Calculated properties

With r2SCAN, we obtain for the (001) surface plane of monoclinic HfO2 [C2/m] a γ_surf of 1.22 J/m².